Computed values

Compound & Space group & Case & Method & Result \\
\hline
Na$_8$PdGa & P4/nmm & - & DFT-r2SCAN & magnetic moment 0.0 μB/atom \\
OsAs$_4$ & P2$_1$/c & - & r2SCAN+rVV10 & volume 19 Å³/atom \\
Co$_5$Ir & P$\bar{6}$2m & - & DFT-r2SCAN & largest atomic moment 1.97 μB; magnetisation 1.66 T; size of the spin polarisation at Fermi level 64 %; lead of parallel spins over the best other order 137 meV per magnetic atom \\
Nb$_4$V$_3$ & P6/mmm & - & DFT-PBEsol & bulk modulus 184 GPa \\
La$_2$MnHfO$_6$ & P2$_1$/c & - & r2SCAN+U & shear modulus 65 GPa; Young's modulus 171 GPa \\
antiperovskite manganese nickel nitride & - & double counting: fixed, bands: r2scan, kelvin: 600 & r2SCAN+DMFT at 600 K with a fixed double counting & resistivity's change with a tenth of the assumed scattering rate 1 %; paramagnet's power factor at 600 K by DMFT 0.0 μW/(cm K²); paramagnet's electronic thermal conductivity at 600 K by DMFT 8.0 W/(m K) \\
BaNi$_2$Ge$_2$ & I4/mmm & - & DFT-r2SCAN & bulk modulus 62 GPa \\
HgTi$_2$O$_5$(100) slab & P$\bar{1}$ & - & DFT-r2SCAN & surface energy 0.4 J/m2 \\